DFT results

wurtzite OZn, substitutional Cu impurity at the Zn site next to a substitutional Li impurity at the Zn site, charge -1, spin 1/2, about Cs symmetry, nucleus: Cu with 4 O at 1.86 to 2.02 Å, part of the defect and with the most spin
functional: HSE
remark: transition-metal guests' couplings missed their lab check; much of the isotropic part may be the PAW potential's error; the orbital term is left out, and may be large
smallest-magnitude principal value of the ⁶³Cu hyperfine tensor: -378 MHz
⁶³Cu hyperfine A-tensor eigenvalue with the second-largest absolute value: 408 MHz
⁶³Cu hyperfine A-tensor eigenvalue with the largest absolute value: -592 MHz
core-electron part A1c of the ⁶³Cu contact hyperfine coupling: -240 MHz